DFT results

With PBEsol, we obtain for a (110) slab of Zr$_3$Mn$_2$Zn [No. 123] (thickness t = 6.8 Å) a work function φ of 4.16 eV. With rev-vdW-DF2, we obtain for ZrW2MoSe7S [Pm] an enthalpy of formation of -0.73 eV per atom. With EAM (force field), we obtain for a (101) slab of AuAg$_5$ [No. 123] (thickness t = 11.2 Å) a surface energy of 1.08 J/m². With LDA, we obtain for Lu substituting for Pb in β-PbO2 [P42/mnm] (25% Lu) (remark: doubtful: the moment doesn't fit the electron count, so bands are partly filled on this k-mesh) a net spin magnetization integrated over the cell of 0.718 Bohr magnetons and a maximum local spin moment of 0.127 Bohr magnetons.